{"compound": "aqueous-phase reaction of F⁻ with Si(SiH3)F2-SiH3 (Si cluster model) that breaks the Si-Si bond", "system": "associative pathway, 4 additional explicit waters, etchant concentration 1 mol/L", "method": "r2SCAN-D4/SMD//B3LYP-D4", "remark": "this method missed its lab check; no saddle was found, so a constrained structure stands in for it", "Gibbs energy of the first transition state relative to the separated reactants (Si-F forms, 25 °C) [kJ/mol]": 26.5, "Gibbs energy of the second transition state relative to the separated reactants (Si-Si breaks, 25 °C) [kJ/mol]": 46.7}
{"compound": "perovskite cell of 8 SrTiO3 units with co-substitution of 2 Sr by Ca and 2 Ti by Zr", "system": "one quasirandom arrangement, vanishing stress tensor, sp. gr. P1", "method": "r2SCAN+rVV10", "remark": "not checked against measurements", "effective coordination number of Sr": 9.7, "largest displacement of Sr from its ideal site [Å]": 0.21, "mean bond length of Ti [Å]": 1.944, "shortest bond of Ti [Å]": 1.826, "effective coordination number of Ti": 5.5, "largest displacement of Ti from its ideal site [Å]": 0.17}
{"compound": "vanadium on In's site in free-standing monolayer InSe", "method": "HSE06", "remark": "a charge is only barely stable; such values missed their lab check", "transition level above valence band (+1/0) [eV]": 0.04, "transition level below conduction band (+1/0) [eV]": 2.23, "transition level relative to the vacuum level (+1/0) [eV]": -6.40}
{"compound": "a single Ta adatom on monolayer WSe2 under 1.5% of biaxial tension", "method": "rev-vdW-DF2", "remark": "the same calculation in r2SCAN+rVV10 missed its lab check on metal adatoms; a closer site of lower spin may have been missed; the adatom is metastable, as it's lower once it enters or rearranges the surface", "adsorption energy from the free atom (negative if bound) [eV]": -1.903}
{"compound": "N vacancy with added H near the interface of Si3N4 on the polar faces of GaN", "system": "1.2 Å into amorphous Si3N4 from interface 1 (Ga face, (0001), of GaN)", "method": "r²SCAN", "remark": "one site in one model; not checked against measurements", "binding energy (positive if bound) relative to a free H atom (charge +1 before and after) [eV]": 2.21, "binding energy (positive if bound) relative to a free H atom (charge 0 before and after) [eV]": 3.02, "binding energy (positive if bound) relative to a free H atom (Fermi level at the CBM of GaN) [eV]": 2.97}
{"compound": "GaAlAs2 in the P-4m2 structure with 6.25% substitution of Ga by Cd (6.8×10²⁰ cm⁻³)", "system": "ordered alloy phase, periodic dopants in the neutral charge state, undoped r2SCAN lattice vectors, spin-orbit effects omitted", "method": "r²SCAN", "remark": "not checked against measurements", "Fermi level below the valence band edge (undoped host with as many holes in rigid bands) [eV]": 0.186, "density of states at the Fermi level (undoped host with as many holes in rigid bands) [per eV per cm³]": 5.9e+21}
{"compound": "MgZn7Se8", "space_group": "F-43m", "system": "In on Zn's site, an ordered alloy, on the 4b site with 4 Se neighbours at a mean 2.47 Å, with the pure elements as reservoirs", "method": "rev-vdW-DF2 with HSE06 band edges", "remark": "not checked against measurements", "formation energy with Fermi level in mid gap [eV]": 0.53, "most stable charge with Fermi level in mid gap [e]": 1}
{"compound": "amorphous InGaZnO4 of low density (4.75 g/cm³)", "system": "O atom (of those within 4 Å) whose 1s level changes most at an O vacancy (charge +2)", "method": "r2SCAN ΔSCF", "remark": "not checked against measurements; a learned potential made the glass; without the cell's charged background, about 0.2 eV higher per unit of positive charge; some sites aren't minima in HSE06; some sites include a lasting rearrangement of the glass", "core-level O 1s binding-energy shift (relative to its element's mean in the defect-free film, mean over the 6 sites where it's bonded to 1 In and 2 Ga) [eV]": 0.72}
{"compound": "a shorted capacitor of polar (Pca21) Hf0.5Zr0.5O2 (001) between Ru(0001) electrodes", "system": "8 cation planes thick, ordered alloy, hcp Ru strained to fit the film, abrupt single-domain model, polarization counted from cubic fluorite, polarized from bottom to top, with one O moved from the film's outermost layer into the electrode at the bottom interface, one per 79 Å², neutral cell, planes counted from the interface that the polarization points away from", "method": "r2SCAN+rVV10", "remark": "not checked against measurements; the electrode is strained by up to 5.9%", "density of states at the Fermi level in cation plane 7 [per eV per cation]": 0.0061, "density of states at the Fermi level in cation plane 8 [per eV per cation]": 0.14}
{"compound": "amorphous oxide of In and Ga in the atomic ratio 1:5", "system": "O atom (bonded to 1 In and 2 Ga; 3.52 Å from the defect) at interstitial H (charge +1; as a hydroxyl; nearest metals Ga at 2.3 Å, Ga at 2.5 Å, In at 2.5 Å, Ga at 2.6 Å and Ga at 3.0 Å)", "method": "HSE06 on r2SCAN geometries", "remark": "such values missed their lab check; a learned potential made the glass", "quadrupole coupling C_Q of ¹⁷O [MHz]": 6.38}
{"compound": "non-crystalline In–Ga–Zn oxide with [In]:[Ga]:[Zn] = 1:1:2", "system": "O atom (bonded to 3 Zn; 3.35 Å from the defect) at interstitial H (charge -1; as H on metal; nearest metals Zn at 1.7 Å, Zn at 1.8 Å, Zn at 2.8 Å, Zn at 3.0 Å and In at 3.0 Å)", "method": "LAK on r2SCAN geometries", "remark": "such values missed their lab check; a learned potential made the glass; usually not the lowest form at this charge", "quadrupole coupling C_Q of ¹⁷O [MHz]": 3.80}
{"compound": "Si", "space_group": "No. 194", "system": "hexagonal-diamond structure, in tension along [0001], other stresses relaxed", "method": "RPBE", "true tensile stress (at 1% tensile strain) [GPa]": 1.88, "true tensile stress (at 2.5% tensile strain) [GPa]": 4.56, "true tensile stress (at 5% tensile strain) [GPa]": 8.62, "true tensile stress (at 7.5% tensile strain) [GPa]": 12.1, "true tensile stress (at 10% tensile strain) [GPa]": 14.9, "true tensile stress (at 12.5% tensile strain) [GPa]": 17.0}